## Zr₅HfC₅ in Cm
r²SCAN, with independent particles results
film k at 248 nm: 1.80
index of refraction of the film at 248 nm: 2.52

## Ga₃CuAs₂Te₂ in P4̄m2
HSE06 results
electron complexity factor (HSE06): 1.1
HSE06 conduction-band effective mass in the light-mass direction: 0.11 m_0
HSE06 electron effective mass along the heaviest direction: 0.12 m_0
smallest HSE06 direct gap between the first and second conduction bands near the band edge: 0.56 eV
assured HSE06 conduction-band complexity factor: 0.9
assured HSE06 electron DOS effective mass: 0.08 m_0

## triclinic V₂Sr₂O₇, (010) facet
r2SCAN results
surface energy γ: 0.44 J m-2

## CrPrCaO₄ in Cmc2₁
r²SCAN+U results
density ρ: 5.58 g/cc
formation energy ΔE_cp relative to the most competing phases: 42 meV per atom

## NiSc in Pm3̄m, (110) facet, NM calculation
PBEsol results
work function: 3.59 eV

## CaB₂C₂ in I4/mcm
HSE06 results
phonon thermal conductivity in the direction of highest conductivity at room temperature from HSE06 Boltzmann transport calculations: 47.13 W/m-K
κ_L enhancement of the isotopically pure crystal over natural abundance at room temperature in HSE06: 11.9 %

## Y2Hf2O5S2 in I4/mmm
DD-RSH-CAM with spin-orbit coupling results
computed band-gap energy: 4.16 eV

## Cu3SiTe4 in I-42m
r²SCAN+rVV10 results
ratio of the two largest principal plasma energies (smaller/larger): 1
solar-weighted absorptance of a planar surface: 66 %
−ε_1/ε_2 at 250 nm: 0.00

## Fe₄Er₃Ge₄ in Immm
r2SCAN results
formation energy per atom: -0.53 eV/atom

## RuCoSrO₅ in C2/c
r2SCAN results
formation energy per atom: -1.74 eV/atom

## Y₂LaTe₄ in Cmcm
r²SCAN+rVV10 results
magnetic moment: 0.00 μB per atom

## La6Ge3N2 in I4/mmm
HSE06 results
density ρ: 5.98 g/cc
formation energy ΔE_cp relative to the most competing phases: 44 meV per atom